Computed values

[DFT-PBEsol] CuNiSrSi (No. 187), gold on the copper site (AuCu), 1 in 8: density of states within about 0.4 eV of the Fermi level = 0.492 states/eV per atom
[HSE12s] Ag₅Ge₂O₆ (No. 162): density of states within about 0.4 eV of the Fermi level = 0.126 states/eV per atom
[DFT-r2SCAN] MnZnSnO4 (Imma): density of states within about 0.4 eV of the Fermi level = 0.161 states/eV per atom, largest spin moment on one atom = 4.465 μB
[DFT-HSE06] Sn₃CaBa₄O₁₂ (No. 229), neutral tin vacancy defect (VSn), 40-atom cell: density of states within about 0.4 eV of the Fermi level = 0.678 states/eV per atom
[OFR2] Cu₄AuCa (No. 216), neutral interstitial nitrogen (Nᵢ), 24-atom cell: density of states within about 0.4 eV of the Fermi level = 0.347 states/eV per atom
[DFT-r2SCAN] SnPd₈As₂ (No. 2), cadmium on the palladium site (CdPd) (13-fold site), 1 in 24: density of states within about 0.4 eV of the Fermi level = 0.346 states/eV per atom
[r2SCAN+D3(BJ)] AlZn₇ (No. 225): density of states within about 0.4 eV of the Fermi level = 0.291 states/eV per atom
[HISS] CuNiZr₄ (No. 97) (remark: doubtful: the cell's symmetry or starting geometry may have kept it from a lower structure): density of states within about 0.4 eV of the Fermi level = 0.772 states/eV per atom
[HISS] W₃TaS₅Te₃ (No. 6): density of states within about 0.4 eV of the Fermi level = 0.304 states/eV per atom
[DFT-HSE06] IrTiO₄ (No. 31), neutral antisite titanium on the iridium sublattice (TiIr), 48-atom cell: density of states within about 0.4 eV of the Fermi level = 0.176 states/eV per atom
[r2SCAN+SOC] Rh₃Ti₂Mg (No. 123), nickel on the rhodium site (NiRh) (next to 4 Mg, 6 Rh and 4 Ti), 1 in 12: density of states within about 0.4 eV of the Fermi level = 0.778 states/eV per atom
[mBEEF] Zr3TaWC5 (R3m): density of states within about 0.4 eV of the Fermi level = 0.258 states/eV per atom
[DFT-r2SCAN] Ga₂CoIr₂FeHf₂ (No. 115), neutral cobalt vacancy defect (VCo), 32-atom cell (remark: doubtful: the run may have ended in a false, metastable or unconverged electronic or spin state): density of states within about 0.4 eV of the Fermi level = 0.433 states/eV per atom, spin polarisation near the Fermi level = 0.19 %, net spin moment of the cell = 9.344 μB, largest spin moment on one atom = 2.320 μB
[DFT-PBEsol] TaRh (P4/nmm), Sn substituting for Ta, 1 in 16: density of states within about 0.4 eV of the Fermi level = 0.847 states/eV per atom
[HSE12s] PdAl2 (Fm-3m), Pt substituting for Al, 1 in 32 (remark: doubtful): density of states within about 0.4 eV of the Fermi level = 0.312 states/eV per atom
[r2SCAN+D3(BJ)] GaZn₂Sc₃ (No. 164), zirconium on the scandium site (ZrSc) (8-fold site), 1 in 18: density of states within about 0.4 eV of the Fermi level = 0.623 states/eV per atom
[DFT (LDA)] Al₄Co₂Sc₃ (No. 174): density of states within about 0.4 eV of the Fermi level = 0.671 states/eV per atom, spin polarisation near the Fermi level = -2.99 %, largest spin moment on one atom = 0.189 μB
[DFT-HSE06] ordered PdGa₀.₂₅Al₀.₇₅ (No. 146): density of states within about 0.4 eV of the Fermi level = 0.232 states/eV per atom
[DFT-HSE06] Pt₁₂ScMg₃ (No. 123), neutral antisite magnesium on the platinum sublattice (MgPt) (site 5 of 5), 32-atom cell: density of states within about 0.4 eV of the Fermi level = 0.540 states/eV per atom
[DFT-HSE06] Ge₅Te₆ (No. 12), neutral tellurium vacancy defect (VTe) (site 2 of 3), 33-atom cell: density of states within about 0.4 eV of the Fermi level = 0.232 states/eV per atom
[DFT-r2SCAN] hexagonal SnTi₃, indium on the tin site (InSn), 1 in 6: density of states within about 0.4 eV of the Fermi level = 1.096 states/eV per atom
[r2SCAN+SOC] GaCdNi₄Ti₂ (No. 123): density of states within about 0.4 eV of the Fermi level = 0.932 states/eV per atom
[r2SCAN+rVV10] Ni₄PtMn₃ (No. 65), iron on the platinum site (FePt), 1 in 4: density of states within about 0.4 eV of the Fermi level = 0.564 states/eV per atom, spin polarisation near the Fermi level = -37.77 %, net spin moment of the cell = 60.48 μB, largest spin moment on one atom = 3.797 μB
[DFT-r2SCAN] AlGa₄Co (No. 140), neutral antisite gallium on the aluminum sublattice (GaAl), 24-atom cell: density of states within about 0.4 eV of the Fermi level = 0.359 states/eV per atom
[DFT-r2SCAN] GeSi₃C (No. 166): density of states within about 0.4 eV of the Fermi level = 0.053 states/eV per atom
[DFT-HSE06] Al₃PtLa₂ (No. 166), neutral platinum vacancy defect (VPt), 24-atom cell: density of states within about 0.4 eV of the Fermi level = 0.460 states/eV per atom
[r2SCAN+D3(BJ)-ATM] SrCa3Cu4 (P3m1), Mg substituting for Ca (site 3 of 3), 1 in 12: density of states within about 0.4 eV of the Fermi level = 0.575 states/eV per atom
[DFT-HSE06] Cr2TaNbC4 (R-3m), W substituting for Nb, 1 in 4: density of states within about 0.4 eV of the Fermi level = 0.179 states/eV per atom, spin polarisation near the Fermi level = -0.11 %, largest spin moment on one atom = 2.564 μB
[r2SCAN+SOC] Sc4PdGa3 (Pmm2), neutral Ga vacancy (site 1 of 3), 32-atom cell: density of states within about 0.4 eV of the Fermi level = 0.735 states/eV per atom
[r2SCAN+rVV10] BaCaLaN2 (P2/m): density of states within about 0.4 eV of the Fermi level = 0.255 states/eV per atom
[MS-PBEl] Ti6Ta2Mo (P-3): density of states within about 0.4 eV of the Fermi level = 1.101 states/eV per atom
[HSE06+D3(BJ)] NbSe₂ (No. 194), scandium on the niobium site (ScNb) (site 2 of 2), 1 in 12: density of states within about 0.4 eV of the Fermi level = 0.486 states/eV per atom